DFT results

With PBEsol on HSE06 geometries, we obtain for a Co substitutional on Ti in anatase TiO2 in I4_1/amd, no. 141 (charge +1, spin 1, about Cs symmetry) (remark: a lower, rearranged state exists; another electronic state than HSE06's) a N↑ − N↓ summed over all Co atoms of 1.05 electrons, a N↑ − N↓ summed over all O atoms of 0.95 electrons and a N↑ − N↓ summed over all Ti atoms of -0.01 electrons.
Calculations on Ti–I bond cleavage in TiI* on Al-terminated Al3Ti(110) precovered to 10.7 C per nm² (1.4 nm² cell) with r2SCAN+rVV10//rev-vdW-DF2 (remark: the same calculation in rev-vdW-DF2 missed its lab check on clean surfaces' barriers; the layer has a lower arrangement that the search missed; the surface itself rearranges; may include a further rebuilding of the surface) yield a change in transition-state energy from the clean surface, with both energies relative to the gas of -2.86 eV.